DFT results

Be (P6_3/mmc), (0001) plane strained biaxially by -1.6%
functional: PET-MAD-S 1.6 (machine-learned potential)
lowest q = 0 optical phonon frequency ν_opt (minus sign if imaginary): 468.4 cm^-1

PbMgSSe (R3m)
functional: PET-OMAD-S (machine-learned potential)
lowest q = 0 optical phonon frequency ν_opt (minus sign if imaginary): 27.43 cm^-1

CuSbTe2O8 (Pm)
functional: MACE-MPA-0 (machine-learned potential)
lowest q = 0 optical phonon frequency ν_opt (minus sign if imaginary): -77.52 cm^-1

CoPt3SiGe3 (Pm)
functional: MACE-MPA-0 (machine-learned potential)
lowest q = 0 optical phonon frequency ν_opt (minus sign if imaginary): 53.98 cm^-1